Calculated properties

1. Ti2RuNiAl2 in P-6m2: PET-OMat-S (machine-learned potential) second-order elastic constant C44 10.86 GPa, polycrystalline Poisson's ratio ν (Hill average) 0.413, v_L (polycrystal) 5.536 km s⁻¹, transverse acoustic velocity v_T in polycrystalline form 2.134 km s⁻¹, θ_D from the mean sound velocity 295.2 K